[r²SCAN+U] SrFe5NbO11 (space group P63mc): largest site-resolved magnetic moment = 3.92 μB, magnetization = 0.00 T, energy advantage of parallel spin alignment over the best alternative arrangement = -169 meV per magnetic atom
[r2SCAN meta-GGA] Ga2SrP2 (space group P6_3/mmc, #194): heat of formation = -0.79 eV/atom
[DFT (PBE)] Nb3Ni4Sb4 (space group P-43m): density = 7.81 g/cc, energy relative to competing phases = 102 meV/atom, cohesive energy (E_coh) = 4.80 eV/atom, DOS at EF = 1.21 per eV per atom
[r²SCAN+rVV10] Al3LuSbSe5 (space group P-31m, #162): mean atomic volume = 26.7 Å3/atom
[r²SCAN+rVV10] sodium ditelluride (space group P6_3/mmc, #194): mean atomic volume = 31.3 Å3/atom
[r2SCAN meta-GGA] Sc4BeSi5 (space group P4/m): density = 3.33 g/cc, cohesive energy (E_coh) = 4.93 eV/atom, DOS at EF = 0.34 per eV per atom
[r2SCAN meta-GGA] SnIrTh (space group P-62m, #189): mean atomic volume = 22.7 Å3/atom
[r2SCAN meta-GGA] cesium niobate (space group C2/m, #12): heat of formation = -2.70 eV/atom
[HSEsol] defect chalcopyrite Al2CdTe4 (space group I-4, #82): calculated Eg^dir = 2.54 eV, density = 5.05 g/cc, energy relative to competing phases = -24 meV/atom [expt.: density 5.1 g/cm³ (defect chalcopyrite, structure uncertain)]
[HSE06 hybrid DFT] AgCsBTe2 (space group C222, #21): calculated Eg^dir = 2.33 eV
[r²SCAN+U+rVV10] MnBrF (space group Pmn21): net magnetization = 0.00 μ_B/atom
[HSE06+D3] ZrSe2 (space group P-3m1): net magnetization = 0.00 μ_B/atom